formula; space group; case; method; remark; result
N on O's site in amorphous In-Ga-Zn oxide (In:Ga:Zn = 1:1:2); -; at an O site originally bonded to Ga at 1.92 Å, Zn at 1.94 Å, Zn at 2.03 Å, In at 2.20 Å; HSE06 (relaxed in HSE06); "a learned potential made the glass; not checked against measurements, and a related check on crystals missed; one site in one model"; "(0/1+) charge transition level below the CBM 0.98 eV; (1−/0) charge transition level below the CBM 1.09 eV; (1−/1+) charge transition level above the VBM 1.47 eV; (0/1+) charge transition level above the VBM 1.53 eV; (1−/0) charge transition level above the VBM 1.42 eV"
Y,Ge-codoped polar orthorhombic (Pca2_1) Hf0.5Zr0.5O2 with Y on 6.25% and Ge on 3.12% of the cation sites and compensating vacancies on 1.56% of the O sites; -; mechanically free, single SQS configuration Zr15Hf14Y2GeO63, uniform polarization flip, spacer layers turn polar and polar layers turn into spacers; LDA; not checked against measurements; "ΔE_sw (switching barrier) 39.3 meV per formula unit; reaction energy of polarization switching, E_final − E_initial, without dopant rearrangement 23.5 meV per formula unit; P_s along c (ΔP/2) 48.8 μC cm⁻²"
sapphire (alumina); -; Fe_i, charge +3, spin 1/2, about Ci symmetry, nucleus: O with 1 Fe at 1.88 Å and 4 Al at 1.91 to 2.15 Å, 1.88 Å from the atom with the most spin, mean of 2 alike; DD-PBE0 on HSE06 geometries; -; "a_iso(¹⁷O) 1.03 MHz; uniaxial hyperfine constant b of the oxygen-17 nucleus (A∥ = a + 2b) -3.49 MHz; ¹⁷O nuclear quadrupole coupling e²Qq/h -3.00 MHz; spin density integrated over the atom's Voronoi cell 0.000 electrons"
gas-phase dissociative electron attachment e⁻ + i-Si4H10 → SiH(SiH3)2⁻ + SiH3; -; -; CCSD(T)//ωB97X-D3(BJ); not checked against measurements; reaction threshold energy from thermochemistry at 0 K 0.98 eV
clean molybdenum (110) surface; -; ordered monolayer of the phosphonic acid C6H7O3P (R-PO(OH)2 → RPO3* + H2, R = phenyl), molecules packed at 4.77 per nm², 2 to a cell; BEEF-vdW on rev-vdW-DF2 geometries; "this kind of calculation missed its lab check; such changes were mostly too negative"; work function change upon coating -1.96 eV
gas-phase reaction MgCp(SMe) → MgCp + SMe; -; -; ωB97M-V//PBE0-D3(BJ) in PySCF; not checked against measurements; bond strength as the dissociation enthalpy at T = 298 K 324.6 kJ mol⁻¹
amorphous In-Ga-Zn oxide (In:Ga:Zn = 1:3:6); -; "O atom (bonded to 4 Zn; 2.87 Å from the defect) at interstitial H (charge +1; as a hydroxyl; nearest metals Zn at 2.4 Å, Zn at 2.5 Å, Zn at 2.6 Å, Zn at 2.8 Å and Zn at 2.9 Å)"; LAK on r2SCAN geometries; "such values missed their lab check; a learned potential made the glass; includes a lasting rearrangement of the glass"; C_Q(¹⁷O) 1.48 MHz
isolated Sn atom on substrate-free 1H-MoSe2 single layer with a through-thickness Se divacancy, one Se atom missing from each face at the same lateral site; -; -; r2SCAN+rVV10; not checked against measurements; energy barrier for passing through the monolayer from the landing site 2.47 eV
silicon carbide; P63mc, No. 186; (0001) intrinsic stacking fault with ...ABABCBCB... stacking; LDA on r2SCAN geometries; not checked against measurements; fault energy per unit area -26.2 mJ/m²
a rearranged form of bare β-Si3N4(0001), after replacing 2 N by 3 O at 5.3 places per nm²; -; 1.50 nm² cell; rev-vdW-DF2//r2SCAN+rVV10; "a rebuilt layer, which a real surface needn't reach; the slab may be too thin"; shift of the vacuum level from the unmodified surface, relative to the potential deep in the slab 1.12 eV
BaTaSe3; P63/mmc, No. 194; geometry optimized at the r²SCAN level; r2SCAN + spin-orbit coupling + Boltzmann transport with a constant mean free path; "the same calculation in r2SCAN missed its lab check; without dispersion, so weakly bound layers or chains may lie too far apart; so anisotropic that a polycrystal's value can lie far from the mean"; "normal Hall coefficient at 295 K (low field along a, negative for n-type conduction) -8.06 ×10⁻¹⁰ m³/C; R_H (ordinary, B → 0, B ∥ c, T = 295 K, negative if electron-like) -61.5 ×10⁻¹⁰ m³/C; directional mean of the ordinary Hall coefficient for ω_cτ ≪ 1 at 295 K (R_H < 0 for electrons) -25.9 ×10⁻¹⁰ m³/C"
amorphous-phase InGaZnO4; -; "O atom (bonded to 1 In and 3 Ga; 3.21 Å from the defect) at an O vacancy holding one H (charge +1; as H on metal; the missing O was bonded to 2 Ga and 1 Zn; nearest metals Ga at 1.8 Å, Zn at 2.0 Å, Ga at 2.8 Å, Zn at 3.2 Å and In at 3.3 Å)"; HSE06 on r2SCAN geometries; "such values missed their lab check; a learned potential made the glass"; C_Q(¹⁷O) -3.68 MHz
Li2Rh3B2; Pbam; r2SCAN structure, axes c < a < b; PBEsol + Boltzmann transport with a constant relaxation time; "the same calculation in r2SCAN missed its lab check on Hall coefficients for a constant mean free path; the mean Hall coefficient's sign depends on the scattering that is assumed"; "normal Hall coefficient at 295 K (low field along a, negative for n-type conduction) 5.46 ×10⁻¹⁰ m³/C; ordinary Hall coefficient for B ∥ b and ω_cτ ≪ 1 at 295 K (R_H < 0 for electrons) 3.51 ×10⁻¹⁰ m³/C; R_H (ordinary, B → 0, B ∥ c, T = 295 K, negative if electron-like) -10.0 ×10⁻¹⁰ m³/C; directional mean of the ordinary Hall coefficient for ω_cτ ≪ 1 at 295 K (R_H < 0 for electrons) -0.358 ×10⁻¹⁰ m³/C"
amorphous In-Zn-O with In:Zn = 1:2; -; "In atom (neighbours O at 2.09, 2.13, 2.15, 2.20 and 2.22 Å; nearest metal Zn at 2.95 Å; 4.9 Å from the defect) at an O vacancy (charge +1; the missing O was bonded to 2 In and 2 Zn; nearest metals In at 2.0 Å, Zn at 2.1 Å, In at 2.2 Å, Zn at 2.9 Å and Zn at 3.5 Å)"; LAK on r2SCAN geometries; "not checked against measurements; a learned potential made the glass; it may ionize in a larger cell; the isotropic part lacks core polarization; this form is never the stable one in HSE06"; "¹¹⁵In isotropic hyperfine coupling constant 87.0 MHz; ¹¹⁵In A-tensor principal value (smallest by absolute value) 86.0 MHz; intermediate-magnitude principal value of the ¹¹⁵In hyperfine tensor 86.0 MHz; ¹¹⁵In hyperfine interaction along the principal axis of strongest coupling 90.0 MHz"
slab model of the orthorhombic Pca21 ZrO2 (001) surface (free-standing, 6 cation layers); -; polar along c, each face with 1 NH in place of 1 O per 27 Å² surface cell, polarity labels refer to the as-cut slab; one-shot HSE06 on r2SCAN+rVV10 orbitals and geometries; "not checked against measurements; the film left that phase as it relaxed, and what it became depends on the search"; "excess energy normalised to surface area, averaged over both sides, taking the crystal and free NH3 and H2O at 0 K as zero 1.939 J/m^2; energy measured from bulk monoclinic (P21/c) and reservoirs of free NH3 and H2O at 0 K 600.7 meV per cation"
adsorbate-free Si(100) with buckled Si-Si dimers in a p(2×2) arrangement; -; "Cl atom (in Cl2Sn; bonded to Sn, and to Si of the surface; one of 2 alike) of reacted SnCl4 (split into Cl2Sn (on Si) and 2 × Cl (on Si)), areal coverage of 0.85 per square nanometer"; PBEsol ΔSCF on r2SCAN+rVV10 geometries; "its lab check passed, but had no case like this; other products may be lower"; Cl 2p3/2 core-level binding energy (CLBE, from the surface's pre-adsorption vacuum level, aligned to one measured peak) 204.18 eV
single gas-phase pair of neutral Mn and Lu atoms; -; energies in the center-of-mass system, collision at zero impact parameter, lowest state found; scalar-relativistic ωB97M-V; not checked against measurements; "minimum internuclear distance at a collision energy of 1000 eV 0.625 angstrom; minimum internuclear distance at a collision energy of 3000 eV 0.4519 angstrom"
H interstitial in an electrode/dielectric/electrode stack of amorphous HfO2 between TiN(001); -; interface 1, 1.6 Å from the electrode's surface plane, 8.6×10¹³ /cm²; GGA-PBEsol; "one site in one model; includes a wider rearrangement of the stack; not checked against measurements"; E_form (E_F = electrode Fermi level, μ referenced to molecular H2) -0.51 eV
reaction [Zn(H2O)6]²⁺ + C4H4NO2⁻ ⇌ [Zn(C4H4NO2)(H2O)5]⁺ + H2O in aqueous solution; -; ligand, in any protonation state: succinimidate; r2SCAN-D4/SMD//B3LYP-D4 with 12 explicit outer waters; "the same calculation in ωB97M-V/SMD missed its lab check; the method's mean absolute error on like measurements is 1.9 log units; a structure keeps a stray imaginary mode"; log stability constant (log₁₀ K) at 25 °C 4.9
hexagonal gallium nitride; -; H_i-V_Ga, charge 0, spin 1, about Cs symmetry, nucleus: N with 3 Ga at 1.93 to 1.94 Å, with the most spin, mean of 2 alike; r2SCAN on HSE06 geometries; in a test radical the isotropic part was over 25% off the all-electron value; "isotropic part of the nitrogen-14 hyperfine tensor 28.3 MHz; axial part b of the ¹⁴N hyperfine interaction (A∥ = a_iso + 2b) 17.8 MHz"
monoclinic P21/c HfO2; -; coherent with the (011) plane of the polar phase at +1% biaxial strain, in its own most stable orientation; GGA-PBEsol; not checked against measurements; relative energy with respect to the ferroelectric Pca2_1 film 61.1 meV per formula unit
Pca21-phase Hf0.5Zr0.5O2 with calcium on 3.12% of its cation sites, 1.56% of its O sites vacant to compensate and a further 3.12% vacant without compensation; -; cell and ions relaxed to zero stress, single Zr16Hf15CaO61 SQS cell; r2SCAN+rVV10; -; "mean atomic charge of Ca from Bader analysis 1.58 e; mean atomic charge of Hf from Bader analysis 2.70 e; mean atomic charge of Zr from Bader analysis 2.56 e; mean atomic charge of O from Bader analysis -1.36 e"
amorphous mixed oxide of indium, gallium and zinc in the atomic proportions 1:3:2; -; "O atom (bonded to 1 In, 1 Ga and 2 Zn; 2.87 Å from the defect) at interstitial H (charge +1; as a hydroxyl; nearest metals Zn at 2.4 Å, Zn at 2.5 Å, In at 2.6 Å, Zn at 2.7 Å and Zn at 3.0 Å)"; HSE06 on r2SCAN geometries; "such values missed their lab check; a learned potential made the glass"; C_Q(¹⁷O) 2.72 MHz
tungsten; Im-3m, No. 229; unsupported nanowire of diameter 1.04 nm with its axis along [110], made, 24 atoms per unit cell, T = 300 K, transport along the wire axis; RPBE on rescaled r2SCAN geometries; not checked against measurements; "G_ball 7.87 G₀; area-normalized ballistic conductance 0.702 ×10¹⁵ S/m²; area-normalized ballistic conductance relative to bulk 0.857; electrical conductivity normalized to the bulk value for the same constant relaxation time 0.313; relative contribution of the majority spin channel to the total ballistic conductance 46 %"
(0001)-oriented LaF3 surface; -; ligand transfer F* + In(CH3)3 → CH3* + InF(CH3)2, which hands CH3 to a top La atom (originally bonded to 9 F), 1.33 nm² slab cell; HSE06-D3(BJ)//r2SCAN+rVV10; not checked against measurements; "reactant adsorption energy before reaction (negative means binding) -1.13 eV; reaction energy ΔE = E(separated products) − E(separated reactants) 1.66 eV"
Al-terminated CsCl-type NiAl(100) with an ordered adlayer of one H atom per primitive surface cell; -; primitive surface unit cell; r²SCAN; the layer's order was imposed; d_Al-H (mean, added atom–substrate bonds) 1.58 angstrom
bare Ir(111); -; "surface Ir atom (bonded to 9 Ir, and to N of the adsorbate; 0.1 Å above the adsorbate-free surface's top heavy atom; one of 2 alike) beside intact adsorbed NH2, coverage 0.98 per nm²"; r2SCAN ΔSCF on r2SCAN+rVV10 geometries; -; "Ir 4f7/2 core-level binding energy relative to E_F (calibrated against one experimental peak) 60.65 eV; binding energy offset of the iridium 4f7/2 photoemission peak from the substrate's own peak -0.16 eV; initial-state part of BE(Ir 4f7/2) − BE(substrate Ir 4f7/2) -0.21 eV; final-state component of the Ir 4f7/2 CLS (referenced to the substrate line) 0.05 eV"
bare Cu(111); -; "reaction C6H13S* + H2O → HexSH + OH* at a full inhibitor layer of hexanethiol (bound by HexSH → C6H13S* + ½ H2; 6.1 per nm²), 1.48 nm² cell, gas at 10 Pa"; transition-state theory on rev-vdW-DF2//r2SCAN+rVV10; "r2SCAN+rVV10 missed its lab check on layers' densities and losses; a higher saddle may lie on the way"; "log10(k_−1/s⁻¹) for the reverse step at 250 °C 12.9; lg of the reactive collision probability at the surface at 250 °C -15.7"
single Si vacancy in the near-interface region of Si3N4 on (001)-oriented Si; -; in Si, d = 9.3 Å from interface 2, site CN = 4 (Si), E_F − E_V(Si) = 0, referenced to Si; HISS; "one site in one model; not checked against measurements"; E_form(q = -2) 6.91 eV
aqueous cleavage of the Si-C bond of SiF-CH2 at a corner of the cage Si4(CH2)6, whose other corners bear H (a cluster model of SiC) by HF; -; 3 added explicit waters, c(etchant) = 1 mol/L, along the associative path; LC-ωPBE-D3(BJ)/SMD//B3LYP-D4; "this method missed its lab check; the change with temperature is unreliable"; log10 of the per-bond transition state theory rate in s⁻¹ at 80 °C in 1 M etchant -16.0
amorphous TiO2 with 4.1 OH per 100 Å² of surface; -; "tetrakis(dimethylamido)hafnium adsorbed on a full inhibitor layer of trimethoxy(propyl)silane (bound by Si(nPr)(OMe)3 + H* → SiC5H13O2* + CH4O; 2.0 per nm²), cell footprint 1.46 nm², gas pressure set to 10 Pa"; transition-state theory on r2SCAN+rVV10; "not checked against measurements; one patch of a glass that a learned potential made; with estimated vibrations"; log10(θ) at adsorption-desorption equilibrium for the intact molecule, 250 °C, reactions ignored -7.5
bare RuAl(110) surface; -; F atom (bonded to Ti, and to Ru of the surface) of intact adsorbed TiF4, areal coverage of 1.00 per square nanometer; RPBE ΔSCF on r2SCAN+rVV10 geometries; not checked against measurements; F 1s core-level shift (CLS) from F bound to Ti in gas-phase TiF4 after conversion to the vacuum scale by adding the adsorbate-free surface's work function -4.11 eV